Simulation summary

Cd2ZnSeTe2 in #36 was studied in r2SCAN+SOC (remark: doubtful: it includes the strain energy of another functional's geometry), where its ΔEf equals -0.62 eV atom⁻¹.
ordered TiTa1.5Nb0.5Mo5 in #47 was studied in r2SCAN, where its ΔEf equals -0.13 eV atom⁻¹.
Li6Nb2O7 in P-1 was studied in PBEsol, where its ΔEf equals -2.30 eV atom⁻¹.
AgHg2BSe4 in I-4 was studied in r2SCAN+D4 (remark: doubtful: it includes the strain energy of another functional's geometry), where its ΔEf equals -0.17 eV atom⁻¹.
Within SOGGA, Mg15Rh3Cu2Hg in #12 is found to have a ΔEf of -0.11 eV atom⁻¹.
Within PET-OMat-S (machine-learned potential), Ca3Al2Si2 in #71 is found to have a ΔEf of -0.43 eV atom⁻¹.
MgPtAs in #216 was studied in LDA (remark: doubtful: it includes the strain energy of another functional's geometry), where its ΔEf equals -0.56 eV atom⁻¹.
Sr3Au2Ge2 in #12 was studied in PBEsol, where its ΔEf equals -0.66 eV atom⁻¹.
Within MS-PBEl, BaLaZn2Si2 in #164 (remark: doubtful: it includes the strain energy of another functional's geometry) is found to have a ΔEf of -0.48 eV atom⁻¹.
Within r2SCAN+D4, ordered Rb0.2K0.8F in #12 is found to have a ΔEf of -2.93 eV atom⁻¹.
Within HSE06, Ba2RhNi in #160 (remark: doubtful: it includes the strain energy of another functional's geometry) is found to have a ΔEf of -0.18 eV atom⁻¹.
Within PBEsol, Pt2NiCu3 in #141 is found to have a ΔEf of -0.08 eV atom⁻¹.
Within r2SCAN, MgZn3Ga2P2N8 in P1 is found to have a ΔEf of -0.68 eV atom⁻¹.
ordered In0.2Ga0.2Al0.6Sb in #8 was studied in LDA (remark: doubtful: it includes the strain energy of another functional's geometry), where its ΔEf equals -0.14 eV atom⁻¹.
HfZrTiTe4Se2 in #8 was studied in LDA (remark: doubtful: it includes the strain energy of another functional's geometry), where its ΔEf equals -0.97 eV atom⁻¹.
ordered Sr0.5Ca0.5Sn3 in #166 was studied in PBEsol, where its ΔEf equals -0.45 eV atom⁻¹.
ordered PtIn0.5Ga1.5 in #224 was studied in PET-OMat-S (machine-learned potential), where its ΔEf equals -0.50 eV atom⁻¹.
Within MS-B86bl, coesite (SiO2) (remark: doubtful: it includes the strain energy of another functional's geometry) is found to have a ΔEf of -2.68 eV atom⁻¹. As measured, it has a formation enthalpy of -907.6 kJ/mol (coesite, 298 K).
TiGa2F8 in #12 was studied in LDA (remark: doubtful: it includes the strain energy of another functional's geometry), where its ΔEf equals -3.07 eV atom⁻¹.
Within MACE-MPA-0+D3(BJ) (machine-learned potential), Ca3SiO in #74 is found to have a ΔEf of -1.63 eV atom⁻¹.
Ta4Nb4Co in #139 was studied in LDA (remark: doubtful: it includes the strain energy of another functional's geometry), where its ΔEf equals 0.01 eV atom⁻¹.
Ba2CaRuFe2O9 in #164 was studied in HSE06 (remark: doubtful: it includes the strain energy of another functional's geometry), where its ΔEf equals -1.98 eV atom⁻¹.
Within r2SCAN, Mg2CdSe3 in #9 is found to have a ΔEf of -1.23 eV atom⁻¹.
Within SCAN+rVV10, Ba7PbSi4O16 in #6 (remark: doubtful: it includes the strain energy of another functional's geometry) is found to have a ΔEf of -3.21 eV atom⁻¹.
RbSeS2 in #1 was studied in r2SCAN (remark: doubtful: it relaxed to a cell whose proportions differ from the given one's by over 8%), where its ΔEf equals -0.60 eV atom⁻¹.
UAu2Al2 in #67 was studied in rVV10 (remark: not the ground state; doubtful: it includes the strain energy of another functional's geometry), where its ΔEf equals -0.35 eV atom⁻¹.
Within rVV10, U2S3OCl4 in #160 is found to have a ΔEf of -1.56 eV atom⁻¹.
Mg3Zn3S5Se in #8 was studied in r2SCAN, where its ΔEf equals -1.29 eV atom⁻¹.
Within HSE06, AlNbO4 in #18 is found to have a ΔEf of -2.91 eV atom⁻¹.
In6P2As3Sb in #25 was studied in PBEsol+D3(BJ) (remark: doubtful: it includes the strain energy of another functional's geometry), where its ΔEf equals -0.10 eV atom⁻¹.
Within PBEsol, ordered In0.75Ga0.25Te0.25S0.75 in #6 is found to have a ΔEf of -0.44 eV atom⁻¹.
Hf4AgPd3Cu4 in I4mm was studied in MACE-MPA-0 (machine-learned potential), where its ΔEf equals -0.42 eV atom⁻¹.